First-principles data

| formula | symmetry | system | method | remark | result |
|---|---|---|---|---|---|
| cubic yttrium oxide | No. 206 | substitutional lead on the yttrium site (Pb_Y), 8a site, CN = 6 (O), d_avg = 2.28 Å | r2SCAN with HSE06 band edges | this method missed its lab check | highest stable charge state 1 e |
| CH3N_ads → CH2N_ads + H_ads on silicon-terminated tetragonal WSi2(112) | - | - | r2SCAN+rVV10//rev-vdW-DF2 | the same calculation in rev-vdW-DF2 missed its lab check; the surface itself rearranges | activation energy from the adsorbed reactant 1.43 eV |
| aqueous conversion of [NbOF3(H2O)2] (distorted octahedral, singlet) to [NbOF3(H2O)3] (pentagonal bipyramidal, singlet) | - | stoichiometry completed with H₂O(l) | r2SCAN-D4/SMD//B3LYP-D4 with no outer waters | not checked against measurements | change in standard Gibbs free energy at 25 °C 22.3 kJ/mol |
| dissociation of adsorbed Al(CH3)Cl into adsorbed AlCl and CH3 on the Al-terminated Al3Ta(110) surface | - | - | rev-vdW-DF2 | the saddle has no imaginary mode on a rigid slab | breaking Al-C bond distance at the TS 4.07 Å; net Bader charge of the adsorbate at the transition state -0.98 e; ΔZPE‡ (forward) -0.02 eV |
| gaseous Sc(SMe)3 | - | - | PBE0-D3(BJ) | - | shortest Sc-S bond length (center to ligand) 2.363 Å; d_max(Sc-S), center to ligand 2.393 Å; IAO atomic charge at the Sc centre 1.14 e; Bader charge of the central Sc atom 1.84 e |
| Al3Sc (scandium trialuminide) | No. 221 | freestanding 1.84-nm-thick (100)-oriented thin film, 9 atomic layers thick, Al-terminated top and bottom, current in the [010] direction at 300 K | PBEsol on rescaled r2SCAN geometries | not checked against measurements | ballistic conductance per unit width for a Fermi level shift of -0.2 eV 13.6 G₀/nm; ballistic conductance per unit width for a Fermi level shift of -0.1 eV 12.8 G₀/nm; ballistic conductance per unit width for a Fermi level shift of +0.1 eV 10.7 G₀/nm; ballistic conductance per unit width for a Fermi level shift of +0.2 eV 11.0 G₀/nm |
| gas-phase dissociation Si2Me6⁺ → SiMe2(SiMe3) + CH3⁺ | - | - | ωB97M-V//ωB97X-D3(BJ) | not checked against measurements | energy of dissociation at 0 K 5.76 eV |
| Pbcn-phase HfO2 with In and Ta substituting 3.12% and 3.12% of the cations, respectively | - | relaxed lattice parameters and positions (zero stress), one Hf30InTaO64 SQS, no configurational averaging | HSE06 on r2SCAN+rVV10 geometries | not checked against measurements | E_HOMO − E_HOMO(polar Pca2_1 phase), anion-aligned -0.36 eV; E_CBM − E_CBM(polar Pca21 phase), aligned at the anions 0.24 eV |